BiMgBaBr (space group R-3m)
functional: r²SCAN+SOC
formation energy: -1.45 eV/atom

SnCeO4 (space group P4/nmm), 2:2 superlattice
functional: PBEsol
formation energy: -2.44 eV/atom